First-principles data

We ran r2SCAN meta-GGA on ErFe4P2 [P4_2/mnm] (remark: 4f moments left out) and found that its net spin moment is 1.46 μB/atom. When ScWO4 [P21] is calculated with r²SCAN+U (remark: the magnetic order is undecided), the net spin moment is 0.17 μB/atom. We ran r2SCAN meta-GGA on CsMnAs [P4/nmm] and found that its net spin moment is 0.00 μB/atom. When ReSiTi [P-62m] is calculated with r2SCAN meta-GGA, the net spin moment is 0.00 μB/atom. When LiO4Re [R3m] is calculated with DFT (PBE), the net spin moment is 0.00 μB/atom. When B6Mo2Ta [P6/mmm] is calculated with DFT (PBE), the net spin moment is 0.00 μB/atom. When 2H-GeI2 is calculated with r2SCAN meta-GGA, the net spin moment is 0.00 μB/atom. We ran r2SCAN meta-GGA on BeGdSi [P6_3/mmc] and found that its net spin moment is 2.53 μB/atom.